Simulation summary

## Cu4AgSn (C2)
DFT (LDA) results
calculated E_gap: 0.0 eV

## Ba2AuZn2Sb3 (#194), external pressure of 0.5 GPa
DFT-PBEsol results
calculated E_gap: 0.0 eV

## Co3CuSe4S4 (#12), shear strain of +4.5% between the [010] and [100] directions
EV93 results
calculated E_gap: 0.0 eV

## gold trichloride (AuCl3) (#14), external pressure of 8 GPa
rev-vdW-DF2 results
calculated E_gap: 0.9 eV

## CsSrH3 (Pm-3m), on the lattice of CsCaH3
DFT-r2SCAN results
calculated E_gap: 3.0 eV

## CsYbBr3 (#221)
DFT-r2SCAN results
remark: doubtful: two programs disagree under PBEsol; 4f levels left out
calculated E_gap: 5.2 eV

## Co2TiSi2 (#139)
DFT-HSE06 results
calculated E_gap: 0.0 eV

## ScAgLi2 (#225), in the ScAgZn2 lattice
WC results
calculated E_gap: 0.0 eV

## YTeS (#8)
WC results
calculated E_gap: 1.1 eV

## In3N2As (#139)
DFT-r2SCAN results
calculated E_gap: 0.0 eV

## Hf5Ag3 (#123)
BEEF-vdW results
calculated E_gap: 0.0 eV

## Y2WMoSi2C (#8)
SOGGA results
calculated E_gap: 0.0 eV

## Rh8Ge (#139), +3% biaxial strain in (110), no Poisson relaxation
HISS results
calculated E_gap: 0.0 eV

## Fe4ZnGa (#12), parallel spins
DFT-PBEsol results
calculated E_gap: 0.0 eV

## MgPb4Zn2Te7 (Imm2)
DFT-HSE06 results
calculated E_gap: 0.8 eV

## BaYbCu2Se2F2 (P4mm)
DFT-HSE06 results
remark: doubtful: the pseudopotential, basis or grid may have caused an error; 4f levels left out
calculated E_gap: 2.4 eV